DFT results

We ran DFT-LDA on NiCoFe2B4 (space group Pm) ((2+2) SL) (remark: doubtful: it includes the strain energy of another functional's geometry) and found that its E_f is -0.48 eV per atom.
When a sheet of In2Te3 is calculated with rVV10, the electron work function is 5.38 eV.